Calculated properties

1. CoNi3 intermetallic (I4/mmm): PET-OMat-S (machine-learned potential) elastic constant C44 134.9 GPa, polycrystalline Poisson's ratio ν (Hill average) 0.284, longitudinal wave velocity of the polycrystalline aggregate 5.955 km s⁻¹, transverse sound velocity vt of the polycrystalline aggregate 3.271 km s⁻¹, elastic Debye temperature θD 491.4 K
2. Pb6S3SeTe2 (C2/m), (100) facet, 6.6 Å thick film: r2SCAN meta-GGA calculated bandgap energy 0.24 eV
3. NaLiSb2Se4 (Cm), (010) facet, 14.3 Å thick film: DFT (PBEsol) surface energy 0.22 J/m²
4. sodium gallium selenide (NaGaSe2) (I4/mcm), (101) facet, 7.4 Å thick film: PBE0@PBE calculated bandgap energy 3.53 eV